Relaxed structures from a DFT study of O on Se's site beside O on Se's site in the same plane in free-standing monolayer 2H-MoSe2

They can include metastable forms and reference structures, such as a clean host or a free molecule. Learned potentials proposed many of the starting structures, and made any amorphous part.

A slab (Mo36O2Se70, charge +1, net moment 1 μB), relaxed in HSE06:
108
Lattice="19.6876 0 0 -9.8438 17.05 0 0 0 19" pbc="T T F"
Se -0.008 1.894 7.678
Se -1.647 4.733 7.673
Se 3.29 1.906 7.915
Se 16.427 1.904 7.923
Se 1.651 4.74 7.881
Se 14.765 4.747 7.939
Se -3.292 7.569 7.935
Se 0.014 7.582 7.911
Se -8.214 16.098 7.937
Se 8.213 16.099 7.946
Se 6.566 1.904 7.993
Se 9.844 1.902 8.012
Se 13.122 1.896 7.983
Se 4.924 4.747 7.987
Se 8.204 4.744 8.022
Se 11.486 4.742 8.011
Se 3.293 7.573 7.986
Se 6.566 7.579 8.023
Se 9.839 7.578 8.026
Se 13.112 7.579 7.994
Se -4.928 10.416 7.992
Se -1.638 10.431 7.967
Se 1.65 10.417 7.992
Se 4.929 10.415 8.021
Se 8.201 10.414 8.027
Se 11.478 10.415 8.015
Se 9.839 13.249 7.994
Se -6.568 13.257 7.993
Se -3.28 13.262 7.993
Se 0.006 13.264 8
Se 3.288 13.257 8.012
Se 6.569 13.258 8.011
Se -4.912 16.1 7.969
Se -1.635 16.108 8.002
Se 1.641 16.104 8.005
Se 4.918 16.097 7.981
Mo -1.517 2.924 9.44
Mo -0.002 0.131 9.508
Mo 1.522 2.798 9.465
Mo -3.173 5.609 9.502
Mo -0.094 5.605 9.461
Mo 3.259 0.022 9.58
Mo 6.55 0.007 9.638
Mo 13.143 0.01 9.641
Mo 16.429 0.029 9.595
Mo 4.888 2.847 9.617
Mo 14.813 2.853 9.591
Mo 3.235 5.658 9.61
Mo 13.164 5.683 9.636
Mo -1.633 8.496 9.577
Mo 1.628 8.491 9.614
Mo 14.777 8.499 9.624
Mo -3.279 11.355 9.634
Mo -0.001 11.353 9.636
Mo -4.93 14.217 9.635
Mo -1.642 14.208 9.648
Mo 8.222 14.242 9.637
Mo 11.466 14.23 9.625
Mo 9.848 0.005 9.657
Mo 8.196 2.845 9.661
Mo 11.501 2.847 9.653
Mo 6.547 5.681 9.665
Mo 9.852 5.684 9.674
Mo 4.913 8.512 9.665
Mo 8.202 8.524 9.681
Mo 11.49 8.522 9.667
Mo -6.562 11.366 9.652
Mo 3.281 11.357 9.66
Mo 6.566 11.372 9.673
Mo 9.844 11.373 9.667
Mo 1.646 14.209 9.656
Mo 4.936 14.219 9.653
O -0.047 1.963 10.453
O -1.601 4.665 10.453
Se 3.155 1.923 11.202
Se 16.555 1.977 11.176
Se 1.479 4.645 11.174
Se 14.893 4.737 11.233
Se -3.225 7.478 11.212
Se -0.04 7.454 11.2
Se -8.258 16.198 11.216
Se 8.264 16.211 11.232
Se 6.521 1.9 11.288
Se 9.851 1.9 11.307
Se 13.18 1.915 11.276
Se 4.863 4.722 11.282
Se 8.195 4.734 11.318
Se 11.525 4.737 11.304
Se 3.239 7.535 11.282
Se 6.547 7.569 11.324
Se 9.853 7.576 11.327
Se 13.157 7.566 11.297
Se -4.907 10.394 11.286
Se -1.64 10.372 11.265
Se 1.624 10.379 11.286
Se 4.914 10.412 11.317
Se 8.206 10.427 11.327
Se 11.494 10.424 11.315
Se -0.003 13.248 11.295
Se -6.576 13.286 11.286
Se -3.29 13.255 11.287
Se 3.289 13.263 11.305
Se 6.583 13.293 11.304
Se 9.849 13.293 11.298
Se -4.962 16.127 11.267
Se -1.653 16.107 11.296
Se 1.655 16.111 11.301
Se 4.961 16.137 11.279

A slab (Mo36O2Se70, charge +1, net moment 1 μB), relaxed in rev-vdW-DF2:
108
Lattice="19.8217 0 0 -9.9108 17.1661 0 0 0 19" pbc="T T F"
Se -0.014 1.904 7.646
Se -1.662 4.761 7.646
Se 3.304 1.921 7.902
Se 16.532 1.915 7.858
Se 1.656 4.77 7.869
Se 14.867 4.785 7.912
Se -3.313 7.611 7.917
Se 0.01 7.624 7.901
Se -8.28 16.212 7.917
Se 8.275 16.206 7.91
Se 6.604 1.916 7.978
Se 9.911 1.918 7.991
Se 13.22 1.913 7.95
Se 4.949 4.78 7.972
Se 8.258 4.775 8.005
Se 11.564 4.773 7.987
Se 3.312 7.62 7.973
Se 6.606 7.627 8.009
Se 9.905 7.631 8.009
Se 13.207 7.632 7.974
Se -4.961 10.485 7.977
Se -1.649 10.494 7.953
Se 1.658 10.481 7.978
Se 4.958 10.486 8.005
Se 8.259 10.486 8.008
Se 11.557 10.486 7.997
Se -3.306 13.349 7.976
Se 3.313 13.348 7.991
Se 6.614 13.348 7.987
Se 9.907 13.343 7.973
Se -6.613 13.351 7.978
Se 0.004 13.354 7.983
Se -4.953 16.213 7.951
Se -1.647 16.218 7.983
Se 1.656 16.214 7.983
Se 4.961 16.216 7.952
Mo -1.557 2.918 9.399
Mo -0.017 0.149 9.505
Mo 1.517 2.813 9.473
Mo -3.184 5.633 9.506
Mo -0.106 5.63 9.472
Mo 3.273 0.019 9.585
Mo 6.592 0.003 9.644
Mo 13.239 0.017 9.635
Mo 16.562 0.039 9.576
Mo 4.919 2.868 9.627
Mo 14.923 2.878 9.576
Mo 3.254 5.695 9.624
Mo 13.247 5.722 9.636
Mo -1.652 8.547 9.586
Mo 1.638 8.545 9.627
Mo -4.939 8.554 9.631
Mo -3.3 11.43 9.642
Mo 0 11.43 9.644
Mo -4.962 14.318 9.641
Mo 8.275 14.337 9.636
Mo 11.543 14.331 9.631
Mo 9.918 0.008 9.658
Mo 8.249 2.863 9.666
Mo 11.588 2.862 9.651
Mo 6.589 5.715 9.674
Mo 9.92 5.723 9.677
Mo 4.943 8.571 9.674
Mo 8.254 8.582 9.687
Mo 11.571 8.579 9.671
Mo 3.298 11.437 9.666
Mo 13.212 11.444 9.659
Mo 6.612 11.45 9.677
Mo 9.913 11.454 9.671
Mo -1.657 14.304 9.652
Mo 1.661 14.305 9.658
Mo 4.972 14.326 9.651
O -0.051 1.981 10.491
O -1.613 4.691 10.491
Se 3.163 1.938 11.231
Se 16.699 2.011 11.195
Se 1.478 4.668 11.207
Se -3.249 7.51 11.248
Se -0.046 7.493 11.232
Se -8.334 16.318 11.246
Se 6.562 1.91 11.318
Se 9.925 1.916 11.33
Se 13.293 1.934 11.293
Se 4.892 4.753 11.318
Se 8.254 4.764 11.345
Se 11.608 4.765 11.329
Se 14.995 4.764 11.252
Se 3.26 7.584 11.318
Se 13.25 7.613 11.324
Se -1.65 10.436 11.295
Se 1.633 10.448 11.318
Se -4.941 10.463 11.315
Se 4.946 10.489 11.345
Se 11.571 10.494 11.343
Se -3.314 13.344 11.317
Se -0.002 13.342 11.322
Se -6.623 13.38 11.314
Se 3.319 13.362 11.33
Se 6.628 13.391 11.328
Se 9.912 13.39 11.324
Se -5.004 16.241 11.296
Se -1.66 16.218 11.321
Se 1.677 16.226 11.321
Se 5.016 16.268 11.291
Se 8.321 16.329 11.252
Se 6.59 7.618 11.354
Se 9.92 7.628 11.354
Se 8.263 10.501 11.354

A slab (Mo36O2Se70), relaxed in rev-vdW-DF2:
108
Lattice="19.8217 0 0 -9.9108 17.1661 0 0 0 19" pbc="T T F"
Se -0.014 1.901 7.648
Se -1.664 4.76 7.648
Se 3.304 1.918 7.899
Se 16.532 1.915 7.861
Se 1.654 4.77 7.868
Se 14.866 4.783 7.914
Se -3.315 7.612 7.921
Se 0.009 7.624 7.899
Se -8.28 16.211 7.921
Se 8.272 16.204 7.915
Se 6.605 1.916 7.978
Se 9.912 1.915 7.993
Se 13.218 1.912 7.956
Se 4.951 4.779 7.97
Se 8.257 4.774 8.005
Se 11.564 4.775 7.989
Se 3.31 7.621 7.971
Se 6.607 7.63 8.008
Se 9.906 7.63 8.01
Se 13.204 7.632 7.977
Se -4.961 10.484 7.979
Se -1.652 10.495 7.955
Se 1.658 10.484 7.979
Se 4.96 10.486 8.005
Se 8.256 10.486 8.011
Se 11.557 10.487 8
Se -6.616 13.349 7.979
Se 3.311 13.349 7.994
Se 6.613 13.349 7.99
Se 9.907 13.341 7.977
Se -3.305 13.35 7.98
Se 0.005 13.352 7.985
Se -4.951 16.21 7.953
Se -1.648 16.216 7.985
Se 1.656 16.215 7.986
Se 4.962 16.213 7.956
Mo -1.557 2.916 9.4
Mo -0.018 0.147 9.507
Mo 1.521 2.813 9.47
Mo -3.186 5.632 9.506
Mo -0.107 5.633 9.471
Mo 3.275 0.02 9.584
Mo 6.592 0.005 9.643
Mo 13.24 0.014 9.638
Mo 16.56 0.042 9.578
Mo 4.916 2.867 9.623
Mo 14.924 2.877 9.578
Mo 3.254 5.693 9.619
Mo 13.248 5.721 9.638
Mo -1.649 8.547 9.585
Mo 1.636 8.546 9.623
Mo 14.878 8.554 9.632
Mo -3.302 11.43 9.643
Mo -0.003 11.429 9.644
Mo -4.966 14.314 9.643
Mo 8.276 14.334 9.638
Mo 11.543 14.33 9.632
Mo 9.916 0.005 9.659
Mo 8.251 2.862 9.665
Mo 11.586 2.865 9.653
Mo 6.589 5.718 9.67
Mo 9.918 5.721 9.677
Mo 4.942 8.57 9.671
Mo 8.256 8.581 9.686
Mo 11.568 8.579 9.672
Mo -6.607 11.444 9.66
Mo 3.301 11.436 9.666
Mo 6.609 11.451 9.677
Mo 9.911 11.451 9.673
Mo -1.653 14.304 9.654
Mo 1.658 14.307 9.66
Mo 4.971 14.324 9.653
O -0.048 1.978 10.49
O -1.615 4.692 10.49
Se 3.164 1.937 11.229
Se 16.701 2.013 11.198
Se 1.48 4.669 11.201
Se -3.249 7.513 11.244
Se -0.044 7.493 11.231
Se -8.332 16.319 11.244
Se 6.562 1.913 11.313
Se 9.924 1.913 11.328
Se 13.291 1.933 11.292
Se 4.893 4.752 11.312
Se 8.25 4.763 11.342
Se 11.606 4.767 11.328
Se 14.994 4.762 11.251
Se 3.258 7.583 11.312
Se 13.246 7.613 11.324
Se -1.652 10.436 11.293
Se 1.634 10.448 11.314
Se -4.941 10.462 11.316
Se 4.947 10.485 11.343
Se 11.571 10.495 11.342
Se -3.314 13.346 11.315
Se -0.001 13.339 11.321
Se -6.625 13.379 11.315
Se 3.315 13.36 11.328
Se 6.628 13.39 11.328
Se 9.913 13.387 11.324
Se -5.002 16.24 11.294
Se -1.663 16.218 11.321
Se 1.676 16.227 11.321
Se 5.016 16.266 11.292
Se 8.318 16.326 11.251
Se 6.59 7.619 11.35
Se 9.919 7.625 11.352
Se 8.26 10.5 11.352
